Computed values

## MnFe2SnC (C2/m)
r²SCAN results
electrons per atom (filled shells, Mn 3d): 5.7
band centre from the Fermi level (filled shells, Mn 3d): -2.86 eV
electrons per atom (filled shells, Fe 3d): 6.7
band centre from the Fermi level (filled shells, Fe 3d): -2.91 eV
electrons per atom (filled shells, Sn 5s): 1.5
band centre from the Fermi level (filled shells, Sn 5s): -8.75 eV

## GdNpPO (Pmc2$_1$, no. 26)
r²SCAN results
electrons per atom (filled shells, Np 5f): 4.1
band centre from the valence band top (filled shells, Np 5f): -0.89 eV
electrons per atom (filled shells, P 3p): 3.7
band centre from the valence band top (filled shells, P 3p): -2.61 eV
electrons per atom (filled shells, O 2p): 4.7
band centre from the valence band top (filled shells, O 2p): -5.60 eV

## NZP-type CaHf$_4$(PO$_4$)$_6$
r²SCAN results
electrons per atom (filled shells, Hf 5d): 1.7
band centre from the valence band top (filled shells, Hf 5d): -3.90 eV
electrons per atom (filled shells, P 3p): 1.0
band centre from the valence band top (filled shells, P 3p): -5.03 eV
electrons per atom (filled shells, O 2p): 5.0
band centre from the valence band top (filled shells, O 2p): -2.69 eV

## Mn$_3$Ni$_9$Ga$_3$Al (Pm$\bar{3}$m, no. 221)
r²SCAN results
electrons per atom (filled shells, Ga 4p): 2.8
band centre from the Fermi level (filled shells, Ga 4p): -4.19 eV
electrons per atom (filled shells, Al 3p): 2.8
band centre from the Fermi level (filled shells, Al 3p): -3.95 eV

## YFeC$_2$ (Cc, no. 9)
r²SCAN results
electrons per atom (filled shells, Y 4d): 2.0
band centre from the Fermi level (filled shells, Y 4d): -3.69 eV
electrons per atom (filled shells, Fe 3d): 6.7
band centre from the Fermi level (filled shells, Fe 3d): -2.50 eV
electrons per atom (filled shells, C 2p): 3.3
band centre from the Fermi level (filled shells, C 2p): -5.11 eV

## ZrPtCuSi$_2$ (I$\bar{4}$m2, no. 119)
r²SCAN results
electrons per atom (filled shells, Zr 4d): 3.2
band centre from the Fermi level (filled shells, Zr 4d): -2.63 eV
electrons per atom (filled shells, Pt 5d): 9.0
band centre from the Fermi level (filled shells, Pt 5d): -4.85 eV
electrons per atom (filled shells, Cu 3d): 9.7
band centre from the Fermi level (filled shells, Cu 3d): -3.82 eV

## Y$_2$SCl$_4$ (C2/c, no. 15)
r²SCAN results
electrons per atom (filled shells, Y 4d): 1.6
electrons per atom (filled shells, S 3p): 4.8
band centre from the valence band top (filled shells, S 3p): -1.02 eV
electrons per atom (filled shells, Cl 3p): 5.5
band centre from the valence band top (filled shells, Cl 3p): -2.41 eV

## NbIrSe4 (Pmn21)
r²SCAN+rVV10 results
electrons per atom (filled shells, Ir 5d): 7.6
band centre from the valence band top (filled shells, Ir 5d): -3.50 eV
electrons per atom (filled shells, Nb 4d): 4.0
electrons per atom (filled shells, Se 4p): 4.3
band centre from the valence band top (filled shells, Se 4p): -3.37 eV

## ScZn$_2$In (Amm2, no. 38)
r²SCAN results
electrons per atom (filled shells, Sc 3d): 2.2
band centre from the Fermi level (filled shells, Sc 3d): -1.77 eV
electrons per atom (filled shells, Zn 3d): 10
band centre from the Fermi level (filled shells, Zn 3d): -7.59 eV
electrons per atom (filled shells, In 5s): 1.3
band centre from the Fermi level (filled shells, In 5s): -6.21 eV

## RhZnGe (P4/nmm, no. 129)
r²SCAN results
electrons per atom (filled shells, Rh 4d): 8.5
band centre from the Fermi level (filled shells, Rh 4d): -2.75 eV
electrons per atom (filled shells, Zn 3d): 10
band centre from the Fermi level (filled shells, Zn 3d): -7.40 eV
electrons per atom (filled shells, Ge 4s): 1.5
band centre from the Fermi level (filled shells, Ge 4s): -8.71 eV

## La$_2$CuAu$_3$Ga$_4$ (P$\bar{4}$m2, no. 115)
r²SCAN results
electrons per atom (filled shells, Au 5d): 9.5
band centre from the Fermi level (filled shells, Au 5d): -5.27 eV
electrons per atom (filled shells, Ga 4s): 1.3
band centre from the Fermi level (filled shells, Ga 4s): -6.49 eV
electrons per atom (filled shells, Ga 4p): 2.3
band centre from the Fermi level (filled shells, Ga 4p): -2.88 eV

## C$_{13}$H$_7$Cl$_2$FO$_2$ (P2$_1$, no. 4)
r²SCAN+rVV10 results
electrons per atom (filled shells, Cl 3p): 5.1
band centre from the valence band top (filled shells, Cl 3p): -3.16 eV
electrons per atom (filled shells, F 2p): 5.3
band centre from the valence band top (filled shells, F 2p): -6.26 eV

## Ho$_2$ZrS$_5$ (Pnma, no. 62)
r²SCAN results
electrons per atom (filled shells, Ho 5d): 1.8
electrons per atom (filled shells, Zr 4d): 2.6
electrons per atom (filled shells, S 3p): 4.7
band centre from the valence band top (filled shells, S 3p): -2.57 eV

## La$_5$AuZn$_4$ (P4/mmm, no. 123)
r²SCAN results
electrons per atom (filled shells, Zn 3d): 9.9
band centre from the Fermi level (filled shells, Zn 3d): -7.17 eV

## K6NiSi2O8 (P-1)
r²SCAN+U results
electrons per atom (filled shells, K 3p): 6.0
band centre from the valence band top (filled shells, K 3p): -12.69 eV
electrons per atom (filled shells, Ni 3d): 8.5
band centre from the valence band top (filled shells, Ni 3d): -1.23 eV
electrons per atom (filled shells, Si 3p): 0.9
band centre from the valence band top (filled shells, Si 3p): -3.87 eV

## Sc$_4$RhIr$_2$Ga (R$\bar{3}$m, no. 166)
r²SCAN results
electrons per atom (filled shells, Ga 4s): 1.3
band centre from the Fermi level (filled shells, Ga 4s): -6.97 eV
electrons per atom (filled shells, Ga 4p): 2.6
band centre from the Fermi level (filled shells, Ga 4p): -2.85 eV